DFT results

When a surface Cu atom (bonded to 9 Cu, and to O of the adsorbate; level with the adsorbate-free surface's top heavy atom; one of 5 alike) beside reacted H2O2 (split into 2 × OH (on Cu)) on Cu(111) (clean surface) (coverage 1.14 per nm²) is calculated with r2SCAN ΔSCF on r2SCAN+rVV10 geometries (remark: other products may be lower), the core-level Cu 2p3/2 binding energy (from the Fermi level, calibrated to one measured line) is 932.40 eV, the core-level Cu 2p3/2 binding-energy shift (relative to the substrate's own line) is -0.40 eV, the initial-state part of the Cu 2p3/2 shift (relative to the substrate's own line) is -0.42 eV and the final-state (screening) part of the Cu 2p3/2 shift (relative to the substrate's own line) is 0.02 eV.